1. barium mercury bismuth arsenide (Ba2HgBiAs) in Cmc21, #36: r2SCAN+rVV10 calculated Eg 0.0 eV
2. WNi4Pd3 in I4/mmm: r2SCAN free-carrier plasma energy without interband screening 3.64 eV, minimum Drude plasma frequency over polarization directions 3.20 eV, Q_LSP (−ε′/ε″) at 633 nm 0.25, solar absorptivity of the opaque material 30 %, fraction of daylight transmitted by a 10-nm-thick film 13 %, hyperbolic bandwidth 0.00 eV
3. CrTh2N3 in Immm: r2SCAN incompressibility 198 GPa
4. La2ZrAu3Al4 intermetallic in P-4m2, #115: r2SCAN hyperbolic bandwidth 0.00 eV, interband ε2 averaged over 800–2500 nm 37
5. rubidium magnesium plutonium chloride (RbMgPuCl6) in P-31c, #163: r2SCAN+rVV10 formation energy per atom -2.3 eV/atom
6. Rh2IrPt in R-3m: r2SCAN σ_abs/V for a small spherical nanoparticle in water at λ = 400–700 nm 7.2 μm²/μm³, σ_abs/V for a small spherical nanoparticle in water at λ = 700–1350 nm 1.4 μm²/μm³
7. nickel platinum niobium oxide (NiPtNbO6) in P42nm, #102: r2SCAN+U saturation magnetisation μ_0M_s 0.35 T, electron spin polarisation at εF -42 %
8. ordered LaTe0.8S0.2 in I4/mmm, #139: r2SCAN+rVV10 average Bader charge of La 1.49 e, average Bader charge of Te -1.46 e, average Bader charge of S -1.61 e